Simulation summary

r2SCAN+U and HSE06 gives AlF₅Fe (space group Immm) an electronic contribution to the dielectric constant of 2.06, an ε_ion of 4.13, an index of refraction of 1.44, a double refraction of 0.007, a reflectance R (hν < E_g) of 0.032 and an electronic dipole polarizability of 5.17 Å³ per formula unit. r2SCAN predicts that F₆O₉Si₂TiY₄ (space group Cmcm) has an electronic contribution to the dielectric constant of 3.13, an ε_ion of 8.60, an index of refraction of 1.77, a double refraction of 0.049, a reflectance R (hν < E_g) of 0.077 and an electronic dipole polarizability of 27.6 Å³ per formula unit. HSE06 gives β-Li₃O₄P (space group Pmn2₁) an electronic contribution to the dielectric constant of 2.40, an index of refraction of 1.55, a double refraction of 0.013, a reflectance R (hν < E_g) of 0.047 and an electronic dipole polarizability of 5.83 Å³ per formula unit. Measurements on it find a refractive index of 1.567 (lithiophosphate, at 589 nm, greatest principal value). r2SCAN+U and PBEsol+U gives BaCo₂O₇Sn₂ (space group C2/m) an electronic contribution to the dielectric constant of 5.14, an ε_ion of 12.1, an index of refraction of 2.27, a double refraction of 0.051, a reflectance R (hν < E_g) of 0.151 and an electronic dipole polarizability of 20.7 Å³ per formula unit. HSE06 predicts that elpasolite Cs₂F₆NaSc has an electronic contribution to the dielectric constant of 2.22, an index of refraction of 1.49, a double refraction of 0.000, a reflectance R (hν < E_g) of 0.039 and an electronic dipole polarizability of 11.9 Å³ per formula unit. HSE06 predicts that LiNbO3-type LiO₃U has an electronic contribution to the dielectric constant of 4.33, an index of refraction of 2.08, a double refraction of 0.067, a reflectance R (hν < E_g) of 0.123 and an electronic dipole polarizability of 8.04 Å³ per formula unit. r2SCAN+U and HSE06 predicts that F₆WZn (space group R-3) has an electronic contribution to the dielectric constant of 2.38, an ε_ion of 3.95, an index of refraction of 1.54, a double refraction of 0.018, a reflectance R (hν < E_g) of 0.045 and an electronic dipole polarizability of 7.93 Å³ per formula unit. HSE06 gives Cs3BiO3 (space group P213) an electronic contribution to the dielectric constant of 3.26, an index of refraction of 1.80, a double refraction of 0.000, a reflectance R (hν < E_g) of 0.082 and an electronic dipole polarizability of 19.5 Å³ per formula unit.